Computed values

Within DFT (r2SCAN), an O atom (bonded to 2 Ga and 1 Zn; 3.95 Å from the defect) at interstitial H (charge +1; as a hydroxyl; nearest metals Ga at 2.3 Å, Zn at 2.4 Å, Ga at 2.5 Å, Ga at 2.5 Å and Zn at 2.6 Å) in amorphous oxide of Ga and Zn in the atomic ratio 2:1 (remark: not checked against measurements; a learned potential made the glass; without the cell's charged background, about 0.2 eV higher per unit of positive charge; with the core hole its sign may differ) is found to have an O 1s BE shift (initial state only) vs. mean O BE of the defect-free film of -0.27 eV and an O 1s binding energy shift without final-state effects, relative to the same atom in the absence of the defect of 0.17 eV.
An O atom (bonded to 1 In and 2 Ga; 3.09 Å from the defect) at an O vacancy (charge 0; the missing O was bonded to 1 In, 1 Ga and 1 Zn; nearest metals Zn at 1.6 Å, Ga at 1.6 Å, In at 2.2 Å, Ga at 3.2 Å and Ga at 3.7 Å) in amorphous mixed oxide of indium, gallium and zinc in the atomic proportions 3:2:1 was studied in DFT (r2SCAN) (remark: not checked against measurements; a learned potential made the glass; with the core hole its sign may differ), where its O 1s BE shift (initial state only) vs. mean O BE of the defect-free film equals 0.26 eV and its O 1s binding energy shift without final-state effects, relative to the same atom in the absence of the defect equals -0.04 eV.